Calculated properties

We ran r²SCAN on an isolated 1.12 nm thick (110) slab of W (tungsten) (Im-3m, no. 229) (5 atomic planes, ordered array of 7 H adatoms per nm² on the upper surface, at 300 K, current flow in the [1-1-1] direction, resolved by projecting onto atom-centered spheres) and found that its ballistic conductance projected onto the H adsorbate, normalized to the total is 0.3 %, its ballistic conductance projected onto layer 1 from the top, normalized to the total is 27.6 %, its ballistic conductance projected onto layer 2 from the top, normalized to the total is 14.7 %, its ballistic conductance projected onto layer 3 from the top, normalized to the total is 14.4 %, its ballistic conductance projected onto layer 4 from the top, normalized to the total is 13.5 % and its ballistic conductance projected onto layer 5 from the top, normalized to the total is 29.5 %.

We ran PBEsol on r2SCAN geometries on vacancy-mediated migration of Cd in ScAl (Pm-3m, no. 221) (substitutional on the Al site, paired with V_Al) (remark: not checked against measurements) and found that its solute–vacancy binding enthalpy at 0 K (positive when the pair is bound) is 0.01 eV.

When the ligand transfer Cl* + Zn(CH3)2 → CH3* + ZnCl(CH3), which hands CH3 to a top Hf atom (originally bonded to 4 O and 3 Cl) on chlorinated monoclinic HfO2(-111) surface at a Cl coverage of 9.2 nm⁻² (1.31 nm² surface cell) is calculated with RPBE//r2SCAN+rVV10 (remark: not checked against measurements; includes the strain of a crowded layer), the E_ads before reaction (negative = bound) is 0.22 eV and the reaction energy with the surface in its lowest-energy configuration found, separated reactants to separated products is 0.46 eV.

When P migration by the interstitial mechanism in VSi2 (P6222) (on the way P takes a site of Si and pushes that atom out, at the highest saddle for diffusion in three dimensions, P next to 5 Si and 5 V, host Si displaced off the lattice sites) is calculated with r²SCAN, the energy quantum of the softest of the three localised phosphorus vibrations with the host held fixed is 27 meV, the P vibrational energy ħω (middle of three modes, frozen host lattice) is 39 meV and the energy of the highest of the three local vibrational modes of P in a frozen host lattice is 48 meV.

When an In atom (bonded to 6 O at 2.12 to 2.29 Å) in non-crystalline In–Ga–Zn oxide with [In]:[Ga]:[Zn] = 2:1:3 (pristine, quenched model 4) is calculated with HSE06 on r2SCAN geometries (remark: such values missed their lab check, which had only other elements; a learned potential made the glass), the quadrupole coupling constant C_Q of ¹¹⁵In is -152 MHz.

We ran HSE06 on r2SCAN geometries on a Zn atom (bonded to 4 O; 3.32 Å from the defect) at an O vacancy (charge +2; the missing O was bonded to 4 Zn; nearest metals Zn at 1.9 Å, Zn at 2.0 Å, Zn at 2.1 Å, Zn at 2.9 Å and Zn at 3.3 Å) in amorphous indium zinc oxide with an atomic In:Zn ratio of 1:5 (remark: such values missed their lab check; a learned potential made the glass) and found that its nuclear quadrupole coupling constant C_Q of ⁶⁷Zn is -27.7 MHz.

When a Ga vacancy with added 2 H near the interface of Al2SiO5 on GaN(0001) (in the GaN, 3.5 Å away from interface 1 with Al2SiO5, gallium face (0001)) is calculated with HSE (remark: one site in one model; this method missed its lab check), the isotropic 14N hyperfine splitting constant of the atom bearing the most spin density, in the +4 charge state is 17.3 MHz.

We ran ωB97M-V/SMD//B3LYP-D4 with 12 explicit outer waters on the aqueous species WO3(C9H6NO)(OH)²⁻ (octahedral, singlet, ligand bound by 1 phenolic O and 1 ring N; ligand, in any protonation state: 8-hydroxyquinolinate) and found that its total charge on the outer waters from IAO population analysis is -0.59 e.

We ran optB88-vdW//rev-vdW-DF2 on the reaction Zr(CH3)2* → Zr(CH2)(CH3)* + H* on Al-terminated D023-ZrAl3(110) (remark: this method puts whole depositions too far uphill) and found that its energy change of the surface reaction, each species adsorbed on its own is 0.10 eV.

We ran r²SCAN on an O atom (bonded to 3 In and 1 Ga; 3.97 Å from the defect) at an O vacancy (charge +2; the missing O was bonded to 4 In; nearest metals In at 2.2 Å, In at 2.4 Å, In at 2.6 Å, In at 2.7 Å and In at 3.5 Å) in amorphous indium gallium oxide with an atomic In:Ga ratio of 2:1 (remark: not checked against measurements; a learned potential made the glass; without the cell's charged background, about 0.2 eV higher per unit of positive charge; with the core hole its sign may differ) and found that its initial-state oxygen 1s core-electron binding energy minus its mean value in the film without defects is -0.11 eV and its initial-state ΔBE(O 1s) vs. the same atom without the defect is 0.18 eV.

We ran GGA-PBEsol on w-AlN with 6.25% Zr and 2.08% compensating vacancies on the cation sublattice ((0001) film, +3% biaxial strain, one Al44Zr3N48 SQS, lowest-barrier unconstrained switching path found, 48 f.u.) (remark: not checked against measurements) and found that its ferroelectric switching barrier is 56.1 meV per formula unit.

We ran r²SCAN on an Fe-atom interstitial in amorphous SiCN:H film material with hydrogen concentration of 39 at.% (in charge state -1, E_F = (E_VBM + E_CBM)/2, averaged over the most favourable site per cell) (remark: not checked against measurements; the glass is a bond-switching model) and found that its solution energy with respect to elemental bulk Fe is 2.61 eV and its solution energy with a gas-phase Fe atom as reference is -2.02 eV.

We ran r²SCAN on a C dangling bond with three Si neighbors and an added H atom near the polar 4H-SiC/SiO2 interface in model 4 (0.9 Å inside 4H-SiC from interface 2, SiO2/4H-SiC on the (000-1) C face) (remark: one site in one model; a lower structure may be missing; the same calculation in HSE06 missed its lab check) and found that its energy to release H into an interstitial site 7.2 Å into 4H-SiC, Fermi level at the 4H-SiC valence-band maximum is 3.15 eV, its binding energy of H (positive for bound) referenced to the H interstitial 7.2 Å deep in 4H-SiC, E_F at midgap of 4H-SiC is 4.30 eV and its ΔE_b (positive if bound) with respect to H_i 7.2 Å deep in the 4H-SiC, E_F = E_CBM(4H-SiC) is 1.81 eV.

When Se on Si's site next to interstitial Ni in diamond cubic Si (Fd-3m) (net spin 0 μB at charge +2 and 1 μB at charge +1) is calculated with HISS (remark: such barriers missed their lab check, and real ones can be far lower), the Marcus activation energy for electron capture by the defect in charge state +2 is 1.55 eV and the Marcus barrier for valence-band hole capture by the +1 charge state is 1.86 eV.

When an In atom (bonded to 6 O; 3.35 Å from the defect) at an O vacancy with one H 2.2 Å away (charge -1; as H on metal; the missing O was bonded to 2 In and 1 Zn; the metals nearest to the vacant site are In at 1.6 Å, In at 1.8 Å, Zn at 2.3 Å, In at 3.2 Å and In at 3.3 Å) in amorphous In-Zn oxide (In:Zn = 1:1) is calculated with r²SCAN (remark: not checked against measurements; a learned potential made the glass; the structure isn't a minimum in HSE06; it may ionize in a larger cell; metals trap two of the electrons, and in HSE06 such forms are almost never as stable as charge +1; without the cell's charged background, about 0.2 eV higher per unit of positive charge; with the core hole its sign may differ), the initial-state indium 1s core-electron binding energy minus its mean value in the film without defects is -0.08 eV and the initial-state ΔBE(In 1s) vs. the same atom without the defect is -0.22 eV.

We ran RPBE on r2SCAN geometries on Re solute in Ti2N (dititanium nitride) (P4_2/mnm, no. 136) (chemical potentials bounded by the elemental phases or spontaneous vacancy formation, competing compounds not considered) (remark: not checked against measurements; a lower, disordered structure isn't counted; this route is in doubt) and found that its equilibrium activation energy for diffusion by the interstitial mechanism, relative to its most stable site (Ti-rich limit) is 4.30 eV and its equilibrium activation energy for diffusion by the interstitial mechanism, relative to its most stable site (N-rich limit) is 6.07 eV.

We ran TASK on Zn on Si's site near the interface of amorphous SiO2 on amorphous InGaZnO4 (1.0 Å into the amorphous SiO2 from interface 1, at a site bonded to 4 O) (remark: one site in one model; includes a wider rearrangement of the stack; involves a charge at which the stack's own anions bond to each other; not converged with the cell's size; the same calculation in HSE06 missed its lab check) and found that its spacing of the (q/q−1) and (q+1/q) charge transition levels, U_eff = ε(q/q−1) − ε(q+1/q), at q = +1 is 0.98 eV and its spacing of the (q/q−1) and (q+1/q) charge transition levels, U_eff = ε(q/q−1) − ε(q+1/q), at q = 0 is -1.68 eV.

When the reaction Me-amd* + H2O2* → HMe-amd* + OOH* on Co(0001) (HMe-amd: N,N'-dimethylacetamidine, Me-amd: N,N'-dimethylacetamidinate) is calculated with rev-vdW-DF2 (remark: a reactant or product has no intact minimum), the TS O···H distance (bond cleavage) is 1.26 angstrom, the nitrogen-hydrogen distance in the activated complex (bond being formed) is 1.25 angstrom, the ν_imag of the transition state (magnitude, slab frozen) is 822 1/cm, the total net Bader charge of the adsorbed species in the TS geometry is -0.72 e and the ZPE difference between transition state and initial state is -0.11 eV.

We ran rev-vdW-DF2 on the band of the umbrella of CH3 bonded to C (one mode per cell) at the reacting site after the step O-MoCl4* + AlEt3 → O-MoEtCl3* + AlEt2Cl (earlier: MoCl5 binds at O-H and loses Cl as HCl) on low-cristobalite SiO2(101) (single-silanol coverage: 4.9 nm⁻²) (cell area 1.6 nm²) (remark: such values missed their lab check in r2SCAN+rVV10; the product may have lower forms) and found that its harmonic wavenumber is 1349 1/cm.

When a complex of Sn on the Ga site and N on the As site in GaAs (gallium(III) arsenide) (most stable geometry for each charge state) is calculated with r²SCAN (remark: the pair may not be bound), the algebraically smallest eigenvalue of P_ij, the elastic dipole tensor, in the +1 charge state with E_F at the valence-band edge (positive if the crystal expands) is -7.6 eV, the intermediate principal double-force moment of the defect (elastic dipole, positive = expansive), charge +1, Fermi level at the top of the valence band is -7.6 eV and the largest elastic dipole eigenvalue at charge +1, Fermi energy at the valence-band maximum (positive if the lattice expands) is -6.7 eV.

We ran ωB97M-V//ωB97X-D3(BJ) on gaseous ScCl(NiPr2) (name: chloro(diisopropylamido)scandium) (remark: not checked against measurements) and found that its adiabatic electron affinity including structural rearrangement of the anion is 0.79 eV.

When gaseous ZnMe2(PMe3) (name: dimethyl(trimethylphosphine)zinc) is calculated with binary-encounter-Bethe (BEB) theory on G0W0 levels//ωB97X-D3(BJ) (remark: this method missed its lab check), the peak electron-impact total ionization cross section (TICS) is 22.7 Å².

When the Ru-O complex (substitutional Ru and off-center substitutional O on two Ir sites) in Ir (iridium) (Fm-3m, no. 225) (108-site cell, d_pair = 1.97 Å, site-to-site distance 2.72 Å, 2 host neighbors in common, CN(O–Ir) = 2) is calculated with PBEsol on rescaled r2SCAN geometries (remark: the same calculation in r2SCAN missed its lab check on indium's pairs in Cu and Ag; may include binding to the vacancy beside O), the binding energy (positive for attraction) is 0.238 eV.

We ran r²SCAN on Br migration by the interstitial mechanism in MoN (Pnma) (at rest Br takes a site of N and pushes that atom out, at the highest saddle for diffusion in three dimensions, Br next to 6 N and 4 Mo, host N/Mo displaced off the lattice sites) and found that its closest Br-N contact is 2.29 angstrom, its closest Br-Mo contact is 2.31 angstrom, its off-centre distance of bromine from the closest ideal molybdenum site (vacated) is 0.84 angstrom, its separation between the bromine atom and the closest vacant nitrogen lattice site is 1.5 angstrom and its Br hop length is 1.40 angstrom.